compound & symmetry & system & method & result & measured \\
\hline
La$_{2}$NiGa$_{10}$ & I4/mmm, #139 & (101) face, 8.5 Å thick film & r2SCAN & surface energy γ 0.97 J m⁻² & - \\
SbAs$_{2}$Se$_{6}$ & C2/c, #15 & Te replacing As (TeAs), 1 out of 8 & HSE06 & density of states within about 0.4 eV of the Fermi energy 0.201 states/eV per atom & - \\
WSeO$_{6}$ & P312, #149 & - & RPA@r2SCAN & mixing energy relative to SeO$_{3}$ and WO$_{3}$ in the P6322 structure -43.30 meV/atom & - \\
hcp Sn & - & (10$\bar{1}$1) face, 10.2 Å thick film & HSE06 & theoretical band gap 0.00 eV & bulk Sn (α, Fd-3m): band gap = 0.0 eV (0 K) \\